| Compound | Case | Method | Remark | Result |
|---|---|---|---|---|
| atomic oxygen occupying a subsurface interstice of aluminum/cobalt-terminated CoAl(110) | 1.5 O atoms/nm², most stable site up to 2.15 Å deep | RPBE on rescaled rev-vdW-DF2 geometries | the same calculation in rev-vdW-DF2 missed its lab check on pure metals | energy of absorption of oxygen with respect to gaseous H2O minus H2 (negative when exothermic) 1.86 eV; relative energy (on-surface oxygen taken as zero) 2.30 eV |
| interstitial H in the subsurface of Sc-terminated ScSi(010) | axes c < a < b, 1.7 H atoms/nm², most stable site up to 2.15 Å deep | BEEF-vdW on rescaled rev-vdW-DF2 geometries | the same calculation in rev-vdW-DF2 missed its lab check on pure metals | absorption energy of H relative to ½ H2(g) (negative = exothermic) 0.61 eV; relative energy (on-surface hydrogen taken as zero) 0.86 eV |
| subsurface interstitial F under the Al-terminated γ-TiAl(110) surface | indices of the four-atom cell, 1.5 F atoms/nm², most stable site 2.15 to 5 Å deep | RPBE on rescaled rev-vdW-DF2 geometries | the same calculation in rev-vdW-DF2 missed its lab check on pure metals | solution energy E_sol of F relative to HF(g) − ½ H2(g) (E_sol < 0 exothermic) 1.35 eV; relative energy (on-surface fluorine taken as zero) 2.63 eV |
| atomic hydrogen occupying a subsurface interstice of aluminum/nickel-terminated NiAl(110) | 1.4 H atoms/nm², most stable site up to 2.15 Å deep | rev-vdW-DF2 | this method missed its lab check on pure metals | absorption energy of H relative to ½ H2(g) (negative = exothermic) 0.57 eV; relative energy (on-surface hydrogen taken as zero) 0.91 eV |
| interstitial silicon just below the tantalum (110) surface | 1.6 Si atoms/nm², most stable site 2.15 to 4.3 Å deep | BEEF-vdW on rescaled rev-vdW-DF2 geometries | the same calculation in rev-vdW-DF2 missed its lab check on pure metals; metastable, as a structure with a displaced host atom lies over 1 eV lower | absorption energy (Si taken from solid Si, negative if exothermic) 2.41 eV; relative energy (on-surface silicon taken as zero) 3.06 eV |
| subsurface interstitial O under the Rh(110) surface | 1.6 O atoms/nm², most stable site up to 2.15 Å deep | r2SCAN+rVV10 on rescaled rev-vdW-DF2 geometries | the same calculation in rev-vdW-DF2 missed its lab check on pure metals | energy of absorption of oxygen with respect to gaseous H2O minus H2 (negative when exothermic) 3.22 eV; relative energy (on-surface oxygen taken as zero) 3.08 eV |
| interstitial nitrogen just below the copper (111) surface | 2.0 N atoms/nm², most stable site up to 2.15 Å deep | RPBE on rescaled rev-vdW-DF2 geometries | the same calculation in rev-vdW-DF2 missed its lab check on pure metals | nitrogen absorption energy (gas reference: NH3 minus 3/2 H2, negative for exothermic uptake) 2.90 eV; relative energy (on-surface nitrogen taken as zero) 0.39 eV |
| subsurface interstitial N under the Si-terminated hexagonal MoSi2(10-11) surface | 1.4 N atoms/nm², most stable site up to 2.15 Å deep | RPBE on rescaled rev-vdW-DF2 geometries | the same calculation in rev-vdW-DF2 missed its lab check on pure metals | nitrogen absorption energy (gas reference: NH3 minus 3/2 H2, negative for exothermic uptake) 1.91 eV; relative energy (on-surface nitrogen taken as zero) 1.20 eV |
| atomic chlorine occupying a subsurface interstice of nickel/silicon-terminated NiSi(010) | axes b < a < c, 1.7 Cl atoms/nm², most stable site 2.15 to 4.3 Å deep | BEEF-vdW on rescaled rev-vdW-DF2 geometries | the same calculation in rev-vdW-DF2 missed its lab check on pure metals; a host atom moved far off its site; metastable, as a structure with a displaced host atom lies over 1 eV lower | solution energy E_sol of Cl relative to HCl(g) − ½ H2(g) (E_sol < 0 exothermic) 5.61 eV; relative energy (on-surface chlorine taken as zero) 6.87 eV |
| subsurface interstitial N under the Ir(111) surface | 1.7 N atoms/nm², most stable site up to 2.15 Å deep | BEEF-vdW on rescaled rev-vdW-DF2 geometries | the same calculation in rev-vdW-DF2 missed its lab check on pure metals | nitrogen absorption energy (gas reference: NH3 minus 3/2 H2, negative for exothermic uptake) 2.65 eV; relative energy (on-surface nitrogen taken as zero) 1.92 eV |
| atomic oxygen occupying a subsurface interstice of aluminum/scandium-terminated Al3Sc(111) | 1.1 O atoms/nm², most stable site up to 2.15 Å deep | rev-vdW-DF2 | this method missed its lab check on pure metals | energy of absorption of oxygen with respect to gaseous H2O minus H2 (negative when exothermic) -1.17 eV; relative energy (on-surface oxygen taken as zero) 1.10 eV |
| interstitial C in the subsurface of Si-terminated IrSi(011) | axes b < a < c, 1.3 C atoms/nm², most stable site 2.15 to 4.3 Å deep | RPBE on rescaled rev-vdW-DF2 geometries | the same calculation in rev-vdW-DF2 missed its lab check on pure metals; a whole plane shifted sideways, so it may depend on the slab's size | absorption energy (C referenced to gas-phase CH4 − 2 H2, negative = exothermic) 3.69 eV; relative energy (on-surface carbon taken as zero) 0.65 eV |
| interstitial hydrogen just below the ruthenium (0001) surface | 1.7 H atoms/nm², most stable site 2.15 to 4.3 Å deep | rev-vdW-DF2 | this method missed its lab check on pure metals | absorption energy of H relative to ½ H2(g) (negative = exothermic) 0.40 eV; relative energy (on-surface hydrogen taken as zero) 1.01 eV |
| atomic oxygen occupying a subsurface interstice of aluminum/iridium-terminated IrAl(110) | 2.0 O atoms/nm², most stable site 2.15 to 4.3 Å deep | BEEF-vdW on rescaled rev-vdW-DF2 geometries | the same calculation in rev-vdW-DF2 missed its lab check on pure metals; a whole plane shifted sideways, so it may depend on the slab's size | energy of absorption of oxygen with respect to gaseous H2O minus H2 (negative when exothermic) 3.43 eV; relative energy (on-surface oxygen taken as zero) 3.75 eV |
| subsurface interstitial H under the ferromagnetic Co(0001) surface | 2.1 H atoms/nm², most stable site 2.15 to 4.3 Å deep | BEEF-vdW on rescaled rev-vdW-DF2 geometries | the same calculation in rev-vdW-DF2 missed its lab check on pure metals | absorption energy of H relative to ½ H2(g) (negative = exothermic) 0.33 eV; relative energy (on-surface hydrogen taken as zero) 0.67 eV |
| subsurface interstitial P under the Al-terminated θ-CuAl2(001) surface | 1.4 P atoms/nm², most stable site 2.15 to 4.3 Å deep | r2SCAN+rVV10 on rescaled rev-vdW-DF2 geometries | the same calculation in rev-vdW-DF2 missed its lab check on pure metals; a whole plane shifted sideways, so it may depend on the slab's size; metastable, as a structure with a displaced host atom lies lower | phosphorus absorption energy (gas reference: PH3 minus 3/2 H2, negative for exothermic uptake) 1.57 eV; relative energy (on-surface phosphorus taken as zero) 3.07 eV |
| subsurface interstitial N under the Si-terminated MnP-type RhSi(011) surface | axes b < a < c, 1.3 N atoms/nm², most stable site up to 2.15 Å deep | rev-vdW-DF2 | this method missed its lab check on pure metals | nitrogen absorption energy (gas reference: NH3 minus 3/2 H2, negative for exothermic uptake) 2.52 eV; relative energy (on-surface nitrogen taken as zero) 1.04 eV |
| subsurface interstitial B under the Si-terminated CoSi2(111) surface | 2.0 B atoms/nm², most stable site up to 2.58 Å deep | RPBE on rescaled rev-vdW-DF2 geometries | the same calculation in rev-vdW-DF2 missed its lab check on pure metals; the thin clean slab is slightly more stable with its upper planes slid; metastable, as a structure with a displaced host atom lies over 1 eV lower | boron absorption energy (gas reference: BH3 minus 3/2 H2, negative for exothermic uptake) 1.12 eV; relative energy (on-surface boron taken as zero) 1.01 eV |
| S absorbed interstitially just under the Si-terminated (111) surface of TiSi2 (C54) | axes a < b < c, 1.5 S atoms/nm², most stable site up to 2.15 Å deep | r2SCAN+rVV10 on rescaled rev-vdW-DF2 geometries | the same calculation in rev-vdW-DF2 missed its lab check on pure metals; the clean surface is partly reconstructed; a host atom moved far off its site; metastable, as a structure with a displaced host atom lies lower | energy of absorption of sulfur with respect to gaseous H2S minus H2 (negative when exothermic) 2.02 eV; relative energy (on-surface sulfur taken as zero) 3.35 eV |
| subsurface interstitial H under the Al-terminated RuAl(100) surface | 1.4 H atoms/nm², most stable site 2.15 to 4.3 Å deep | r2SCAN+rVV10 on rescaled rev-vdW-DF2 geometries | the same calculation in rev-vdW-DF2 missed its lab check on pure metals | absorption energy of H relative to ½ H2(g) (negative = exothermic) 0.35 eV; relative energy (on-surface hydrogen taken as zero) 0.57 eV |
| interstitial hydrogen just below the aluminum (111) surface | 2.0 H atoms/nm², most stable site 2.15 to 4.3 Å deep | RPBE on rescaled rev-vdW-DF2 geometries | the same calculation in rev-vdW-DF2 missed its lab check on pure metals | absorption energy of H relative to ½ H2(g) (negative = exothermic) 0.76 eV; relative energy (on-surface hydrogen taken as zero) 0.40 eV |
| interstitial Cl in the subsurface of Si-terminated NiSi2(111) | 2.0 Cl atoms/nm², most stable site 2.58 to 5.16 Å deep | RPBE on rescaled rev-vdW-DF2 geometries | the same calculation in rev-vdW-DF2 missed its lab check on pure metals; a whole plane shifted sideways, so it may depend on the slab's size | solution energy E_sol of Cl relative to HCl(g) − ½ H2(g) (E_sol < 0 exothermic) 5.67 eV; relative energy (on-surface chlorine taken as zero) 6.65 eV |
| subsurface interstitial F under the W(110) surface | 1.8 F atoms/nm², most stable site 2.15 to 4.3 Å deep | rev-vdW-DF2 | this method missed its lab check on pure metals | solution energy E_sol of F relative to HF(g) − ½ H2(g) (E_sol < 0 exothermic) 5.16 eV; relative energy (on-surface fluorine taken as zero) 6.39 eV |
| subsurface interstitial N under the Si-terminated ZrSi2(021) surface | axes c < a < b, 1.6 N atoms/nm², most stable site 2.58 to 5.16 Å deep | BEEF-vdW on rescaled rev-vdW-DF2 geometries | the same calculation in rev-vdW-DF2 missed its lab check on pure metals | nitrogen absorption energy (gas reference: NH3 minus 3/2 H2, negative for exothermic uptake) 2.13 eV; relative energy (on-surface nitrogen taken as zero) 2.27 eV |
| subsurface interstitial O under the ferromagnetic Ni(111) surface | 2.1 O atoms/nm², most stable site 2.15 to 4.3 Å deep | r2SCAN+rVV10 on rescaled rev-vdW-DF2 geometries | the same calculation in rev-vdW-DF2 missed its lab check on pure metals | energy of absorption of oxygen with respect to gaseous H2O minus H2 (negative when exothermic) 2.89 eV; relative energy (on-surface oxygen taken as zero) 3.01 eV |
| subsurface interstitial C in stepped Mo(321) | 1.8 C atoms/nm², most stable site up to 2.15 Å deep | r2SCAN+rVV10 on rescaled rev-vdW-DF2 geometries | the same calculation in rev-vdW-DF2 missed its lab check on pure metals | absorption energy (C referenced to gas-phase CH4 − 2 H2, negative = exothermic) 1.97 eV; relative energy (on-surface carbon taken as zero) 0.84 eV |
| interstitial O in the subsurface of Al-terminated Al3Ta(110) | 1.4 O atoms/nm², most stable site up to 2.15 Å deep | r2SCAN+rVV10 on rescaled rev-vdW-DF2 geometries | the same calculation in rev-vdW-DF2 missed its lab check on pure metals | energy of absorption of oxygen with respect to gaseous H2O minus H2 (negative when exothermic) 0.53 eV; relative energy (on-surface oxygen taken as zero) 2.19 eV |
| interstitial carbon just below the palladium (111) surface | 1.7 C atoms/nm², most stable site 2.15 to 4.3 Å deep | r2SCAN+rVV10 on rescaled rev-vdW-DF2 geometries | the same calculation in rev-vdW-DF2 missed its lab check on pure metals | absorption energy (C referenced to gas-phase CH4 − 2 H2, negative = exothermic) 1.58 eV; relative energy (on-surface carbon taken as zero) -0.36 eV |
| subsurface interstitial H under the Ni-terminated δ-Ni2Si(100) surface | axes b < a < c, 1.9 H atoms/nm², most stable site up to 2.15 Å deep | RPBE on rescaled rev-vdW-DF2 geometries | the same calculation in rev-vdW-DF2 missed its lab check on pure metals; the clean slab may be magnetic | absorption energy of H relative to ½ H2(g) (negative = exothermic) 0.71 eV |
| interstitial B in the subsurface of Si-terminated TaSi2(10-12) | 1.0 B atoms/nm², most stable site up to 2.15 Å deep | BEEF-vdW on rescaled rev-vdW-DF2 geometries | the same calculation in rev-vdW-DF2 missed its lab check on pure metals | boron absorption energy (gas reference: BH3 minus 3/2 H2, negative for exothermic uptake) -0.51 eV; relative energy (on-surface boron taken as zero) 0.31 eV |